We ran DFT-r2SCAN on W at the symmetric [1-100] tilt grain boundary with (11-23) boundary plane in hcp Ru (solute swapped for a Ru atom 2.6 Å from the plane of the boundary, one per 0.83 nm² of boundary area) (remark: this method missed its lab check) and found that its segregation energy from a substitutional site in bulk Ru (negative if bound) is -0.05 eV.
When Co at the coincidence interface of Ru(0001) with two sheets of graphene (substituting for Ru 3.3 Å from the interface plane, one solute atom per 0.82 nm², matched at 13:16 surface cells, rotated by 13.9°, graphene strained by -1% and -1%) is calculated with r2SCAN+rVV10 (remark: not checked against measurements; an idealized interface, with no sites tried inside the graphene), the segregation energy from a substitutional site in bulk Ru (negative if bound) is 0.05 eV.
We ran DFT-r2SCAN on Si at the Ru(0001)/N-terminated wurtzite AlN(000-1) coincidence interface (area per solute 0.76 nm², supercell with 4:3 surface cells, rotation angle 30°, in-plane strains in AlN of 0.5% and 0.5%) (remark: not checked against measurements; an idealized interface, with no sites tried inside the AlN) and found that its segregation energy from a substitutional site in bulk Ru (negative if bound) (most stable site) is -0.83 eV.
We ran DFT-r2SCAN on the Ru(0001)/β-Si3N4(0001) CSL heterointerface containing Mo (solute replacing the most open Ru atom, one per 1.58 nm², 25:3 surface-cell coincidence, 30° rotation, strain on Si3N4 2.6% and 2.6%) (remark: not checked against measurements; an idealized interface, with no sites tried inside the Si3N4) and found that its segregation energy from a substitutional site in bulk Ru (negative if bound) is -0.22 eV.
When Cu at the coincidence interface of Ru(0001) with Ta-terminated WC-type TaN(0001) (substituting on the most compressed Ru site, one solute atom per 1.01 nm², matched at 16:13 surface cells, rotated by 13.9°, TaN strained by 2.2% and 2.2%) is calculated with DFT-r2SCAN (remark: not checked against measurements; an idealized interface, with no sites tried inside the TaN), the segregation energy from a substitutional site in bulk Ru (negative if bound) is -0.20 eV.